DFT results

At the r2SCAN level, Ba8Mg2InSn in #139 shows a crystal density of 3.896 g/cm³, an average nearest-neighbour interatomic distance of 3.681 Å, a unit-cell edge length a of 6.119 Å, a c-axis length of 31.43 Å, an average distance from In to its 8 nearest neighbors of 3.637 Å and an average distance from Sn to its 8 nearest neighbors of 3.637 Å.